Within r2SCAN, the (201) surface of Be2Sc2CO3 (space group P21) is found to have a γ_surf of 1.38 J/m^2.